α-cristobalite SiO2(101) with 4.9 F per nm², C atom (bonded to 3 H and N; one of 4 alike) of intact adsorbed SiMe2(NMe2)2, coverage 0.61 per nm² | r2SCAN ΔSCF on r2SCAN+rVV10 geometries (remark: not checked against measurements) | core-level C 1s binding-energy shift (relative to C bonded to 3 H and N in gaseous SiMe2(NMe2)2): 0.85 eV | initial-state part of the C 1s shift (relative to C bonded to 3 H and N in gaseous SiMe2(NMe2)2): 1.62 eV | final-state (screening) part of the C 1s shift (relative to C bonded to 3 H and N in gaseous SiMe2(NMe2)2): -0.77 eV
hydroxylated α-Al2O3(0001), with 15.3 bridging OH per nm², C atom (in CH2Al; bonded to 2 H and Al) of the adsorbed product of the step O-AlMe2* → O-Al(CH2)* + CH4 (earlier: AlMe3 monomer binds at O-H and loses Me as CH4), coverage 0.73 per nm² | r2SCAN ΔSCF on r2SCAN+rVV10 geometries (remark: not checked against measurements; the product may have lower forms) | core-level C 1s binding-energy shift (relative to C bonded to 3 H and Al in gaseous AlMe3): -4.84 eV | initial-state part of the C 1s shift (relative to C bonded to 3 H and Al in gaseous AlMe3): -2.80 eV | final-state (screening) part of the C 1s shift (relative to C bonded to 3 H and Al in gaseous AlMe3): -2.04 eV
hydroxylated monoclinic HfO2(-111), with 2.3 terminal OH and 2.3 bridging OH per nm², C atom (bonded to 2 H, N and C; one of 4 alike) of intact adsorbed SiH2(NEt2)2, coverage 0.57 per nm² | PBEsol ΔSCF on r2SCAN+rVV10 geometries (remark: not checked against measurements) | core-level C 1s binding-energy shift (relative to C bonded to 2 H, N and C in gaseous SiH2(NEt2)2): -1.00 eV
bare β-Si3N4(0001), C atom (bonded to 3 H and Si; one of 3 alike) of intact adsorbed SiMe4, coverage 0.67 per nm² | PBEsol ΔSCF on r2SCAN+rVV10 geometries (remark: not checked against measurements; the surface is metastable, as it has a lower form; at best metastable, as a reacted form is lower) | core-level C 1s binding-energy shift (relative to C bonded to 3 H and Si in gaseous SiMe4): 0.41 eV
bare monoclinic ZrO2(-111), C atom (bonded to 2 H, O and C; one of 4 alike) of intact adsorbed Si(OEt)4, coverage 0.75 per nm² | PBEsol ΔSCF on r2SCAN+rVV10 geometries (remark: not checked against measurements) | core-level C 1s binding-energy shift (relative to C bonded to 2 H, O and C in gaseous Si(OEt)4): -0.37 eV
(0001) surface of ruthenium with every fcc hollow occupied by one hydrogen atom, C atom (bonded to 3 H and N; one of 8 alike) of intact adsorbed Zr(NMe2)4, θ = 0.99 nm⁻² | RPBE ΔSCF on r2SCAN+rVV10 geometries (remark: not checked against measurements; partly dissociated, with a bond stretched by over 18%; a bond of the surface opens) | core-level C 1s binding-energy shift (relative to C bonded to 3 H and N in gaseous Zr(NMe2)4, a mean over 8 such atoms, after adding the adsorbate-free surface's work function): -0.70 eV
SiO2 on 4H-SiC(1-100), C atom (bonded to 4 Si at 1.84 to 1.91 Å; 3.2 Å from the defect's centre; 1.9 Å into the 4H-SiC from the interface) at a C vacancy (charge -2; 3.7 Å into the 4H-SiC from the interface) in a stack | PBEsol ΔSCF on HSE06 geometries (remark: atoms' shifts narrowly missed their lab check; one small model of the interface) | core-level C 1s binding-energy shift (relative to the mean line inside the 4H-SiC without the defect): -0.90 eV | initial-state part of the C 1s shift (relative to the mean line inside the 4H-SiC without the defect): -0.96 eV | final-state (screening) part of the C 1s shift (relative to the mean line inside the 4H-SiC without the defect): 0.06 eV
p(2×1)-O/Mo(110) (0.5 ML, threefold hollow), C atom (in C3H8N; bonded to 3 H and C) of reacted Hf(NEtMe)4 (split into C9H24HfN3 (on Mo and O) and C3H8N (on Mo)), θ = 0.55 nm⁻² | r2SCAN ΔSCF on r2SCAN+rVV10 geometries (remark: not checked against measurements; other products may be lower) | core-level C 1s binding-energy shift (relative to C bonded to 3 H and C in gaseous Hf(NEtMe)4, after adding the adsorbate-free surface's work function): -0.30 eV | initial-state part of the C 1s shift (relative to C bonded to 3 H and C in gaseous Hf(NEtMe)4, after adding the adsorbate-free surface's work function): 1.32 eV | final-state (screening) part of the C 1s shift (relative to C bonded to 3 H and C in gaseous Hf(NEtMe)4, after adding the adsorbate-free surface's work function): -1.62 eV
Si(100)-(2×1) with the dangling bond of every dimer atom saturated by one H, C atom (in C6H18N3Ti; bonded to 3 H and N; one of 6 alike) of the adsorbed product of the step Si-H* + Ti(NMe2)4 → Si-Ti(NMe2)3* + HNMe2, θ = 0.85 nm⁻² | PBEsol ΔSCF on r2SCAN+rVV10 geometries (remark: not checked against measurements; the product may have lower forms) | core-level C 1s binding-energy shift (relative to C bonded to 3 H and N in gaseous Ti(NMe2)4, a mean over 8 such atoms): 0.09 eV